Calculated properties

(100)-oriented orthorhombic CaNbO3 surface, slab thickness = 5.6 Å | DFT-r2SCAN | computed E_gap: 0.00 eV
Cu2ZnSiS3Se (space group Ama2) | TPSSh | computed E_gap: 1.79 eV
Ni5GeAs2, (001)-oriented slab, roughly 11 angstroms thick, using the ordered phase's crystallographic axes, outermost arsenic atoms replaced by phosphorus | DFT-HSE06 | computed E_gap: 0.00 eV
K2CuNbSe4 (space group Fddd) | DFT-HSE06 | computed E_gap: 2.53 eV
In2SnTeO8 (space group Cmmm), (010) surface, 10.5 Å film | HSE12s+SOC | computed E_gap: 3.12 eV
MgY2Cu2 (space group P4/mbm) | DFT-HSE06 | computed E_gap: 0.00 eV
Ti3NiAg2Al15 (space group Cm) | DFT-PBEsol | computed E_gap: 0.00 eV
(100)-oriented InAl4Sb5 surface (space group I-4m2), slab thickness = 6.6 Å | rev-vdW-DF2 (remark: doubtful: the gap is so narrow that the bands may be crossed or inverted) | computed E_gap: 0.04 eV
(101)-oriented CaZr4Zn5 surface (space group P4/mmm), slab thickness = 6.6 Å | DFT-HSE06 | computed E_gap: 0.00 eV
Y6Al2O (space group Fm-3m) | DFT-PBEsol | computed E_gap: 0.00 eV
Y2O2BrI (space group P4mm) | HSE12 | computed E_gap: 4.82 eV
(100)-oriented SrTcO3 surface (space group C2/m), slab thickness = 12.2 Å | PBEsol+DMFT | computed E_gap: 0.64 eV
(001)-oriented α-PbCl2-type manganese(II) fluoride surface, slab thickness = 3.4 Å | PBEsol+DMFT (remark: not the ground state) | computed E_gap: 6.48 eV [experimental value: bulk MnF2 (rutile, P42/mnm): band gap 9.0 eV]
(11-20)-oriented NaYTl2Cl6 surface (space group R-3), slab thickness = 3.8 Å | DFT-HSE06 | computed E_gap: 3.99 eV
(100)-oriented Cs2TlVSe4 surface (space group I-42m), slab thickness = 8.4 Å | DFT-HSE06 | computed E_gap: 2.48 eV
(100)-oriented NiAg2Cu4 surface (space group I4mm), slab thickness = 5.5 Å | DFT-r2SCAN | computed E_gap: 0.00 eV